1. SnAt2 (space group P63mc): TASK hole eff. mass (directional harmonic avg.) 0.516 m_e
2. BeCd2SeTe2 (space group Imm2): DFT (PBEsol) hole eff. mass (directional harmonic avg.) 0.192 m_e, G_H 18.62 GPa, E_VRH 49.72 GPa, Hill-averaged Poisson ratio 0.335, speed of sound (longitudinal, polycrystalline) 3.645 km/s
3. Al3AsSb2 (space group #186): DFT-LDA hole eff. mass (directional harmonic avg.) 0.221 m_e, G_H 31.93 GPa, E_VRH 81.55 GPa, elastic constant C11 107.2 GPa, elastic constant C12 41.42 GPa
4. CoIr3Sb4P4 (space group #1): DFT (PBEsol) hole eff. mass (directional harmonic avg.) 0.412 m_e, mixing energy relative to IrSbP and CoSbP in the P21/c structure 15.87 meV per atom